First-principles data

Ni–Bi pair (neutral atoms, isolated), vs. E_cm, classical scattering on the repulsive part of V(r), lowest state found by scalar-relativistic ωB97M-V (remark: not checked against measurements) => MTCS at 100 eV 4.72 Å², MTCS at 300 eV 3.06 Å², MTCS at 1000 eV 1.72 Å², MTCS at 3000 eV 0.953 Å²
an isolated pair of neutral F and Ru atoms, lowest electronic state found, classical scattering by the repulsive part of the potential, by centre-of-mass energy by scalar-relativistic MP2 (remark: not checked against measurements) => MTCS at 100 eV 2.70 Å², MTCS at 300 eV 1.64 Å², MTCS at 1000 eV 0.860 Å², MTCS at 3000 eV 0.399 Å²
an isolated pair of neutral C and Nb atoms, lowest electronic state found, classical scattering by the repulsive part of the potential, by centre-of-mass energy by scalar-relativistic Hartree-Fock (remark: not checked against measurements) => MTCS at 100 eV 2.46 Å², MTCS at 300 eV 1.45 Å², MTCS at 1000 eV 0.676 Å², MTCS at 3000 eV 0.294 Å²
Co–Pb pair (neutral atoms, isolated), vs. E_cm, classical scattering on the repulsive part of V(r), lowest state found by scalar-relativistic r2SCAN (remark: not checked against measurements) => MTCS at 100 eV 4.73 Å², MTCS at 300 eV 3.01 Å², MTCS at 1000 eV 1.68 Å², MTCS at 3000 eV 0.931 Å²
C–Hg pair (neutral atoms, isolated), vs. E_cm, classical scattering on the repulsive part of V(r), lowest state found by scalar-relativistic Hartree-Fock (remark: not checked against measurements) => MTCS at 100 eV 2.87 Å², MTCS at 300 eV 1.70 Å², MTCS at 1000 eV 0.856 Å², MTCS at 3000 eV 0.397 Å²
Mg–Ni pair (neutral atoms, isolated), vs. E_cm, classical scattering on the repulsive part of V(r), lowest state found by scalar-relativistic PBE0 (remark: not checked against measurements) => MTCS at 100 eV 2.76 Å², MTCS at 300 eV 1.64 Å², MTCS at 1000 eV 0.779 Å², MTCS at 3000 eV 0.358 Å²
Sr–Ru pair (neutral atoms, isolated), vs. E_cm, classical scattering on the repulsive part of V(r), lowest state found by scalar-relativistic r2SCAN (remark: not checked against measurements) => MTCS at 100 eV 4.53 Å², MTCS at 300 eV 3.00 Å², MTCS at 1000 eV 1.70 Å², MTCS at 3000 eV 0.888 Å²
Zn–In pair (neutral atoms, isolated), vs. E_cm, classical scattering on the repulsive part of V(r), lowest state found by scalar-relativistic CCSD(T) (remark: not checked against measurements) => MTCS at 100 eV 4.44 Å², MTCS at 300 eV 2.85 Å²
Rb–Xe pair (neutral atoms, isolated), vs. E_cm, classical scattering on the repulsive part of V(r), lowest state found by scalar-relativistic LDA (remark: not checked against measurements) => MTCS at 100 eV 6.08 Å², MTCS at 300 eV 3.57 Å², MTCS at 1000 eV 1.88 Å², MTCS at 3000 eV 0.987 Å²
an isolated pair of neutral C and Kr atoms, lowest electronic state found, classical scattering by the repulsive part of the potential, by centre-of-mass energy by scalar-relativistic ωB97M-V (remark: not checked against measurements) => MTCS at 100 eV 2.58 Å², MTCS at 300 eV 1.43 Å², MTCS at 1000 eV 0.632 Å², MTCS at 3000 eV 0.267 Å²
H–O pair (neutral atoms, isolated), vs. E_cm, classical scattering on the repulsive part of V(r), lowest state found by scalar-relativistic MP2 (remark: not checked against measurements) => MTCS at 100 eV 0.374 Å², MTCS at 300 eV 0.151 Å², MTCS at 1000 eV 0.0382 Å²
Cl–Ni pair (neutral atoms, isolated), vs. E_cm, classical scattering on the repulsive part of V(r), lowest state found by scalar-relativistic r2SCAN (remark: not checked against measurements) => MTCS at 100 eV 2.91 Å², MTCS at 300 eV 1.77 Å², MTCS at 1000 eV 0.946 Å², MTCS at 3000 eV 0.449 Å²
Ge–Rh pair (neutral atoms, isolated), vs. E_cm, classical scattering on the repulsive part of V(r), lowest state found by scalar-relativistic MP2 (remark: not checked against measurements; far from CCSD(T), as second order isn't enough) => MTCS at 100 eV 4.27 Å²
an isolated pair of neutral S and Hf atoms, lowest electronic state found, classical scattering by the repulsive part of the potential, by centre-of-mass energy by scalar-relativistic CCSD(T) (remark: not checked against measurements; less sure, as one determinant describes the pair poorly) => MTCS at 100 eV 4.05 Å², MTCS at 300 eV 2.49 Å², MTCS at 1000 eV 1.30 Å²
Ne–Au pair (neutral atoms, isolated), vs. E_cm, classical scattering on the repulsive part of V(r), lowest state found by scalar-relativistic MP2 (remark: not checked against measurements) => MTCS at 100 eV 3.54 Å², MTCS at 300 eV 2.14 Å², MTCS at 1000 eV 1.11 Å², MTCS at 3000 eV 0.548 Å²
Se–Pt pair (neutral atoms, isolated), vs. E_cm, classical scattering on the repulsive part of V(r), lowest state found by scalar-relativistic r2SCAN (remark: not checked against measurements) => MTCS at 100 eV 4.74 Å², MTCS at 300 eV 3.16 Å², MTCS at 1000 eV 1.80 Å², MTCS at 3000 eV 1.00 Å²
an isolated pair of neutral In and Bi atoms, lowest electronic state found, classical scattering by the repulsive part of the potential, by centre-of-mass energy by scalar-relativistic Hartree-Fock (remark: not checked against measurements) => MTCS at 100 eV 5.97 Å², MTCS at 300 eV 3.96 Å², MTCS at 1000 eV 2.31 Å², MTCS at 3000 eV 1.29 Å²
an isolated pair of neutral Ni and Re atoms, lowest electronic state found, classical scattering by the repulsive part of the potential, by centre-of-mass energy by scalar-relativistic ωB97M-V (remark: not checked against measurements) => MTCS at 100 eV 4.05 Å², MTCS at 300 eV 2.67 Å², MTCS at 1000 eV 1.57 Å², MTCS at 3000 eV 0.888 Å²
an isolated pair of neutral Zn and Ru atoms, lowest electronic state found, classical scattering by the repulsive part of the potential, by centre-of-mass energy by scalar-relativistic PBE0 (remark: not checked against measurements) => MTCS at 100 eV 4.11 Å², MTCS at 300 eV 2.57 Å², MTCS at 1000 eV 1.42 Å², MTCS at 3000 eV 0.778 Å²
Mo–Lu pair (neutral atoms, isolated), vs. E_cm, classical scattering on the repulsive part of V(r), lowest state found by scalar-relativistic CCSD(T) (remark: not checked against measurements; less sure, as one determinant describes the pair poorly) => MTCS at 100 eV 4.70 Å², MTCS at 300 eV 3.13 Å², MTCS at 1000 eV 1.85 Å², MTCS at 3000 eV 1.04 Å²
Mo–In pair (neutral atoms, isolated), vs. E_cm, classical scattering on the repulsive part of V(r), lowest state found by scalar-relativistic MP2 (remark: not checked against measurements; less sure, as one determinant describes the pair poorly) => MTCS at 100 eV 5.23 Å², MTCS at 300 eV 3.27 Å², MTCS at 1000 eV 1.85 Å², MTCS at 3000 eV 1.01 Å²
an isolated pair of neutral Re and Au atoms, lowest electronic state found, classical scattering by the repulsive part of the potential, by centre-of-mass energy by scalar-relativistic CCSD(T) (remark: not checked against measurements; less sure, as one determinant describes the pair poorly) => MTCS at 100 eV 5.57 Å², MTCS at 300 eV 3.72 Å²
Zn–Pt pair (neutral atoms, isolated), vs. E_cm, classical scattering on the repulsive part of V(r), lowest state found by scalar-relativistic Hartree-Fock (remark: not checked against measurements) => MTCS at 100 eV 4.60 Å², MTCS at 300 eV 2.93 Å², MTCS at 1000 eV 1.66 Å², MTCS at 3000 eV 0.937 Å²
an isolated pair of neutral Ne and Nb atoms, lowest electronic state found, classical scattering by the repulsive part of the potential, by centre-of-mass energy by scalar-relativistic Hartree-Fock (remark: not checked against measurements) => MTCS at 100 eV 3.15 Å², MTCS at 300 eV 1.78 Å², MTCS at 1000 eV 0.903 Å², MTCS at 3000 eV 0.413 Å²
Cl–Ti pair (neutral atoms, isolated), vs. E_cm, classical scattering on the repulsive part of V(r), lowest state found by scalar-relativistic LDA (remark: not checked against measurements) => MTCS at 100 eV 3.20 Å², MTCS at 300 eV 1.91 Å², MTCS at 1000 eV 0.909 Å², MTCS at 3000 eV 0.405 Å²
Cu–Hg pair (neutral atoms, isolated), vs. E_cm, classical scattering on the repulsive part of V(r), lowest state found by scalar-relativistic CCSD(T) (remark: not checked against measurements) => MTCS at 100 eV 4.70 Å², MTCS at 300 eV 3.00 Å²
H–Ca pair (neutral atoms, isolated), vs. E_cm, classical scattering on the repulsive part of V(r), lowest state found by scalar-relativistic Hartree-Fock (remark: not checked against measurements) => MTCS at 100 eV 0.852 Å², MTCS at 300 eV 0.356 Å², MTCS at 1000 eV 0.103 Å², MTCS at 3000 eV 0.0267 Å²
an isolated pair of neutral Al and In atoms, lowest electronic state found, classical scattering by the repulsive part of the potential, by centre-of-mass energy by scalar-relativistic MP2 (remark: not checked against measurements) => MTCS at 100 eV 3.77 Å², MTCS at 300 eV 2.31 Å², MTCS at 1000 eV 1.15 Å², MTCS at 3000 eV 0.550 Å²
an isolated pair of neutral Ni and Zn atoms, lowest electronic state found, classical scattering by the repulsive part of the potential, by centre-of-mass energy by scalar-relativistic MP2 (remark: not checked against measurements; far from CCSD(T), as second order isn't enough) => MTCS at 100 eV 3.52 Å², MTCS at 300 eV 2.20 Å²
an isolated pair of neutral Ga and Pd atoms, lowest electronic state found, classical scattering by the repulsive part of the potential, by centre-of-mass energy by scalar-relativistic LDA (remark: not checked against measurements) => MTCS at 100 eV 4.27 Å², MTCS at 300 eV 2.74 Å², MTCS at 1000 eV 1.49 Å², MTCS at 3000 eV 0.803 Å²
an isolated pair of neutral Si and Rb atoms, lowest electronic state found, classical scattering by the repulsive part of the potential, by centre-of-mass energy by scalar-relativistic PBE0 (remark: not checked against measurements) => MTCS at 100 eV 3.99 Å², MTCS at 300 eV 2.22 Å², MTCS at 1000 eV 1.05 Å², MTCS at 3000 eV 0.489 Å²
Na–Nb pair (neutral atoms, isolated), vs. E_cm, classical scattering on the repulsive part of V(r), lowest state found by scalar-relativistic CCSD(T) (remark: not checked against measurements; less sure, as one determinant describes the pair poorly) => MTCS at 100 eV 3.44 Å², MTCS at 300 eV 1.90 Å², MTCS at 1000 eV 0.948 Å², MTCS at 3000 eV 0.441 Å²